First-principles data

luzonite Ga3AlAs4 (space group P-43m), Hf on Al's site, an ordered alloy
functional: DD-RSH-CAM
remark: this method missed its lab check
q_max (stable charge states): 1 e
lowest stable charge state: 0.00 e

MgZn7Se8 (space group F-43m), Cr on Zn's site, an ordered alloy, on the 4b site with 4 Se neighbours at a mean 2.47 Å
functional: HSE
remark: this method missed its lab check
q_max (stable charge states): 1 e
lowest stable charge state: -1 e